DFT results

Crystal	Symmetry	Method	Remark	Enthalpy of mixing ΔH$_{mix}$ from the P6/mmm end members MgB$_2$ and HfB$_2$ [meV atom⁻¹]
HfMg2B6	R-3m	DFT (LDA)	doubtful: it includes the strain energy of another functional's geometry	72.07